First-principles data

At the r2SCAN meta-GGA level, Ba2CaPd4In3 (space group P-4m2) shows a Ba 5p orbital occupancy per atom of 6.0, a centre of gravity of the occupied Ba 5p states with respect to the Fermi energy of -13.88 eV, a Pd 4d orbital occupancy per atom of 9.5, a centre of gravity of the occupied Pd 4d states with respect to the Fermi energy of -2.91 eV, an In 5s orbital occupancy per atom of 1.4 and a centre of gravity of the occupied In 5s states with respect to the Fermi energy of -5.54 eV.
At the r²SCAN+rVV10 level, AgGa<sub>2</sub>Se<sub>4</sub> (space group #111) (remark: metallic, and in good metals electrons carry most of the heat) shows a Pugh's ratio B/G of 3.13, a compressional wave velocity of 3.38 km s⁻¹, a shear wave velocity of 1.60 km s⁻¹, a Debye velocity of 1.80 km s⁻¹, a θ<sub>Debye</sub> of 183 K and a minimum lattice thermal conductivity of 0.43 W/mK.
At the r2SCAN meta-GGA level, Sr<sub>3</sub>WN<sub>4</sub> (space group #31) shows a band gap pressure coefficient of 47.2 meV/GPa, a calculated V(dE_g/dV) of -3.50 eV and a bulk modulus under hydrostatic loading of 74.2 GPa.
At the r²SCAN+rVV10 level, Ba<sub>3</sub>Bi<sub>4</sub> (space group #63) shows a Ba 5p orbital occupancy per atom of 6.0, a centre of gravity of the occupied Ba 5p states with respect to the Fermi energy of -14.12 eV, a Bi 6s orbital occupancy per atom of 1.9, a centre of gravity of the occupied Bi 6s states with respect to the Fermi energy of -10.62 eV, a Bi 6p orbital occupancy per atom of 4.0 and a centre of gravity of the occupied Bi 6p states with respect to the Fermi energy of -2.14 eV.
At the r2SCAN meta-GGA level, CaGa<sub>2</sub>S<sub>4</sub> (space group #66) shows a Ga 4s orbital occupancy per atom of 0.9, a barycentre of the filled part of the Ga 4s band referenced to the valence band edge E<sub>v</sub> of -7.02 eV, a Ga 4p orbital occupancy per atom of 1.7, a S 3p orbital occupancy per atom of 4.8 and a barycentre of the filled part of the S 3p band referenced to the valence band edge E<sub>v</sub> of -1.99 eV.
According to r2SCAN meta-GGA, SrIr<sub>4</sub>Sn<sub>6</sub> (space group #121) has a V/N of 21.8 A^3/atom.
According to r2SCAN meta-GGA, RaEuSi<sub>4</sub>N<sub>7</sub> (space group #186) has an energy above the ground-state hull of 57 meV/atom, a cohesive energy of 5.57 eV atom⁻¹, a calculated density of 6.01 g/cm^3 and a heat of formation with spin-orbit effects included of -1.275 eV atom⁻¹.
According to r2SCAN meta-GGA, BaPO<sub>3</sub>F (space group #14) has an electron density-of-states effective mass of 0.49 m_e, an effective density of states in the conduction band at 300 K of 8.6e+18 per cm³, an energy separation between the two lowest conduction bands of 0.68 eV, a hole effective mass m<sub>p</sub>* of 14 m_e, a DOS effective mass m*<sub>DOS</sub> (holes) of 13 m_e and a hole effective density of states (Nv) at 300 K of 1.2e+21 per cm³.
At the r2SCAN meta-GGA level, CaMg<sub>2</sub>Ir (space group #62) shows an average QTAIM atomic volume of Ca of 15.1 Å3, an average QTAIM atomic volume of Mg of 9.1 Å3 and an average QTAIM atomic volume of Ir of 52.9 Å3.
According to r2SCAN meta-GGA, Sr<sub>8</sub>Ca<sub>3</sub> (space group #12) has a magnetic moment per atom of 0.17 Bohr magnetons per atom.
According to r2SCAN meta-GGA, BaPdSi<sub>3</sub> (space group #107) has a ρλ product along the least favorable axis of 24.5 ×10⁻¹⁶ Ω m².
At the r²SCAN+rVV10 level, KGaPo<sub>2</sub> (space group #140) shows a d<sub>NN</sub>(Ga–Po) of 2.75 Å and a closest K–K contact distance of 3.56 Å.
According to r²SCAN+rVV10, KCeSe<sub>2</sub> (space group #166) has an average K Bader charge of 0.80 e, an average Ce Bader charge of 1.82 e and an average Se Bader charge of -1.31 e.
According to r2SCAN meta-GGA, Ca<sub>5</sub>AgAu<sub>4</sub> (space group #123) has a perceptual lightness L* of 76, a CIELAB a* of 4, a CIELAB b* of 5 and a C* value in CIELAB color space of 6.
At the r2SCAN meta-GGA level, V<sub>3</sub>Ga<sub>4</sub> (space group #129) shows a calculated bandgap energy of 0.00 eV.
At the r²SCAN+rVV10 level, C<sub>20</sub>H<sub>16</sub>N<sub>2</sub> (space group #4) shows an energy above the ground-state hull of 193 meV/atom, a cohesive energy of 5.26 eV atom⁻¹ and a calculated density of 1.31 g/cm^3.
According to r²SCAN+rVV10, ordered BaSe<sub>0.25</sub>S<sub>0.75</sub> (space group #65) has a d<sub>NN</sub>(Ba–S) of 3.19 Å and a d<sub>NN</sub>(Ba–Se) of 3.26 Å.
According to r2SCAN meta-GGA, Th<sub>3</sub>In<sub>5</sub> (space group #63) has an enthalpy of formation of -0.49 eV atom⁻¹.
At the r2SCAN meta-GGA level, Sc<sub>2</sub>GeAs (space group #166) shows a N(E<sub>F</sub>) of 0.43 per eV per atom.
According to r2SCAN meta-GGA, Ti<sub>4</sub>AuSiN<sub>2</sub> (space group #187) has a reflectance dip wavelength of 620 nm and a reflectance at the dip of 51 %.
According to r2SCAN meta-GGA, W<sub>3</sub>MnB<sub>4</sub> (space group #25) has a magnetic moment per atom of 0.34 Bohr magnetons per atom.
At the r2SCAN meta-GGA level, TiNiSi-type LaPtSn (space group #62) shows an elastic modulus c<sub>11</sub> of 142 GPa, an elastic modulus c<sub>12</sub> of 56.3 GPa, an elastic modulus c<sub>13</sub> of 70.7 GPa, an elastic modulus c<sub>22</sub> of 160 GPa, an elastic modulus c<sub>23</sub> of 97.8 GPa and an elastic modulus c<sub>33</sub> of 145 GPa.
According to r2SCAN meta-GGA, Ti4Ir5Cu (space group P4/mmm) has an imaginary part of the dielectric constant due to interband transitions at 3 eV of 28 and an imaginary part of the dielectric constant due to interband transitions at 5 eV of 13.
According to r²SCAN+rVV10, Cd2TeS (space group P-4m2) has a bulk modulus of 51 GPa.
According to r2SCAN meta-GGA, Y<sub>5</sub>RuZn<sub>4</sub> (space group #123) has a 400–700 nm absorption cross section per volume of a sphere in water in the small-particle limit of 17 μm²/μm³ and a 700–1350 nm absorption cross section per volume of a sphere in water in the small-particle limit of 7.3 μm²/μm³.
According to r2SCAN meta-GGA, Ba<sub>8</sub>In<sub>3</sub> (space group #221) has an absolute value of the nuclear quadrupole coupling constant of indium of 65.6 MHz and a highest In NQR frequency of 10.9 MHz.
At the r²SCAN+rVV10 level, TaWS<sub>4</sub> (space group #38) shows an average Ta Bader charge of 1.87 e, an average W Bader charge of 1.45 e and an average S Bader charge of -0.83 e.
At the r2SCAN meta-GGA level, Y<sub>2</sub>Fe<sub>3</sub>Rh<sub>2</sub>B<sub>4</sub> (space group #69) shows a N(E<sub>F</sub>) of 0.15 per eV per atom.
According to r²SCAN+rVV10, C<sub>14</sub>H<sub>23</sub>NO<sub>2</sub> (space group #2) has an average QTAIM atomic volume of C of 7.4 Å3, an average QTAIM atomic volume of H of 6.0 Å3, an average QTAIM atomic volume of O of 16.9 Å3 and an average QTAIM atomic volume of N of 11.1 Å3.
According to r2SCAN meta-GGA, TiW<sub>7</sub> (space group #229) has an elastic modulus c<sub>11</sub> of 504 GPa, an elastic modulus c<sub>12</sub> of 190 GPa and an elastic modulus c<sub>44</sub> of 119 GPa.
At the r²SCAN+rVV10 level, NiBi3 (space group Pnma) shows a closest Ni–Ni contact distance of 2.64 Å and a d<sub>NN</sub>(Ni–Bi) of 2.69 Å.
According to r2SCAN meta-GGA, RbKH<sub>2</sub>Cl<sub>4</sub> (space group #97) has an effective mass of holes in the a–b plane of 1.3 m_e and a c-axis hole effective mass of 33 m_e.